tetragonal FeRh2In (P4/mmm, no. 123), spins parallel by PBEsol -> density of states within about 0.4 eV of the Fermi energy 0.807 states/eV per atom, degree of spin polarisation around EF -59.54 %, maximum spin magnetic moment on a single atom 3.193 Bohr magnetons
rhombohedral ordered Sc0.25Al0.75N (R3m, no. 160) by DD-r2SCANH -> calculated Eg (direct) 5.110 eV
rhombohedral SnAl2C (R-3m, no. 166) by HSE06 -> density of states within about 0.2 eV of the Fermi energy 0.231 states/eV per atom, avg. Fermi velocity vF 10.81 10⁵ m/s
alpha-trilithium nitride by LDA -> directionally averaged hole effective mass (harmonic mean) 1.334 mₑ
orthorhombic In2Au4BiSb (Amm2, no. 38), +1.6% uniaxial strain along [010] by r2SCAN (remark: doubtful) -> energy relative to the unstrained structure 0.482 meV atom⁻¹
GaAl3N2P2 (P3m1), +1.5% biaxial strain in the (11-20) plane by r2SCAN -> energy relative to the unstrained structure 5.176 meV atom⁻¹, mean in-plane stress σ∥ (positive = tensile) 3.690 GPa
Mn2Fe3Al3 (Pmmm) by PBEsol (remark: doubtful: it relaxed to a cell whose proportions differ from the given one's by over 8%) -> net magnetic moment μ 1.4 μB per atom
orthorhombic CSi4 (Imm2, no. 44) by HSE06 -> density of states within about 0.2 eV of the Fermi energy 0.037 states/eV per atom